Calculated properties

## Hg4Ti6Ta4O25 in P2, (010) surface
r2SCAN+U results
E_surf: 0.67 J m-2

## TcReC in P6₃mc, O in dilute solid solution
r2SCAN meta-GGA results
E_sol(O_C): -1.26 eV
E_sol(O_C) at the solubility limit: 1.25 eV
O_C defect relaxation volume ΔV_rel: 0.4 Å3

## YPt12Zn3 in Im-3m
r2SCAN meta-GGA results
V/N: 15.4 Å³ per atom

## UDyO₄ in Fd3̄m, (110)-oriented surface
r2SCAN meta-GGA results
remark: 4f levels left out
IP: 3.82 eV